First-principles data

Pb3ZrTi2O9 in P4mm, No. 99, Fe on the Ti site (Fe_Ti) (site 2 of 2), 1 in every 4 substituted
functional: DFT (PBE)
remark: doubtful
net spin magnetisation per cell: 2.001 Bohr magnetons
max. atomic spin moment ms: 1.568 Bohr magnetons

InGa3Al2N6 in Pm, No. 6, neutral N monovacancy (V_N) (site 4 of 6), supercell size: 24 atoms
functional: HSE06 hybrid DFT
remark: doubtful
net spin magnetisation per cell: 0.249 Bohr magnetons
max. atomic spin moment ms: 0.047 Bohr magnetons

In2Ga2P3As in Cmm2, No. 35, neutral In monovacancy (V_In), supercell size: 32 atoms
functional: r2SCAN meta-GGA
remark: doubtful: the moment doesn't fit the electron count, so bands are partly filled on this k-mesh
net spin magnetisation per cell: 0.679 Bohr magnetons
max. atomic spin moment ms: 0.177 Bohr magnetons

ordered Ge1.5Si1.5N4 in Pm, No. 6, C on the N site (C_N) (site 1 of 8), 6.25% C doping
functional: DFT (PBE)
net spin magnetisation per cell: 0.999 Bohr magnetons
max. atomic spin moment ms: 0.365 Bohr magnetons

HfPtSSe3 in Pm, No. 6, neutral Hf monovacancy (V_Hf), supercell size: 24 atoms
functional: PBE+D3(BJ)
remark: doubtful: the moment doesn't fit the electron count, so bands are partly filled on this k-mesh
net spin magnetisation per cell: 1.09 Bohr magnetons
max. atomic spin moment ms: 0.217 Bohr magnetons

Li2TaNbO6 in R3, Ti substituting for Nb, 1 in 4
functional: DFT (PBE)
net spin magnetisation per cell: 0.999 Bohr magnetons
max. atomic spin moment ms: 0.072 Bohr magnetons

Y3ScIn4Al4N12 in P3m1, No. 156, C on the N site (C_N) (site 4 of 6), 1 in every 12 substituted
functional: DFT (PBEsol)
remark: doubtful
net spin magnetisation per cell: 0.458 Bohr magnetons
max. atomic spin moment ms: 0.155 Bohr magnetons

Cd3Hg3Se5Te in P3m1, No. 156, neutral Se monovacancy (V_Se) (site 3 of 5), supercell size: 36 atoms
functional: PW91
net spin magnetisation per cell: 0.000 Bohr magnetons
max. atomic spin moment ms: 0.000 Bohr magnetons

rock-salt magnesium sulphide in Fm-3m, No. 225, As on the S site (As_S), 1 in every 27 substituted
functional: HSE06 hybrid DFT
net spin magnetisation per cell: 1 Bohr magnetons
max. atomic spin moment ms: 0.309 Bohr magnetons

Sr2MnO4 in I4/mmm, No. 139, neutral Mn monovacancy (V_Mn), supercell size: 28 atoms
functional: DFT (PBEsol)
remark: doubtful
net spin magnetisation per cell: 0.186 Bohr magnetons
max. atomic spin moment ms: 2.021 Bohr magnetons

Na6Sn2S7 in C2/c, No. 15, Nb on the Sn site (Nb_Sn), 1 in every 4 substituted
functional: DFT (PBE)
net spin magnetisation per cell: 0.996 Bohr magnetons
max. atomic spin moment ms: 0.462 Bohr magnetons

InGaAl2N4 in Cm, No. 8, neutral Ga monovacancy (V_Ga) (site 1 of 2), supercell size: 32 atoms
functional: DFT (PBEsol)
net spin magnetisation per cell: 3 Bohr magnetons
max. atomic spin moment ms: 0.527 Bohr magnetons